Calculated properties

Crystal & Symmetry & Case & Theory & Remark & Result \\
\hline
triclinic Bi$_4$S$_2$Sb$_2$Te$_7$ & P1 & two-dimensional crystal, 2 ML & DFT-LDA & doubtful & electron affinity χ 5.11 eV \\
orthorhombic CaCl$_2$O$_4$ & Ccce & two-dimensional crystal, 1L & GW (G0W0 from r²SCAN) & doubtful & computed lowest direct band-gap energy E$_{dir}$ 6.780 eV \\
TiSnPt2S8 & P3m1 & neutral Pt vacancy (site 1 of 2), 36-atom cell, from the pure elements & r²SCAN & doubtful: it includes the strain energy of another functional's geometry & formation energy E$_f$ 5.07 eV \\
cubic FeGaRhZr & F$\bar{4}$3m & (110) facet, slab thickness = 4.3 Å & r²SCAN+SOC & - & work function 3.96 eV \\